crystal & symmetry & case & functional & shortest sulfur-titanium distance [Å] & shortest sulfur-silicon distance [Å] & shortest distance from S to any Ti site of the undistorted host lattice [Å] \\
\hline
TiSi & Pnma & interstitial S, most stable site, S next to 4 Ti and 4 Si & r2SCAN & 2.23 & 2.44 & 1.96 \\